formula, symmetry, theory, magnetic moment at the Ni site [Bohr magnetons]
MgNiRh14, P4/mmm, r2SCAN, 0.93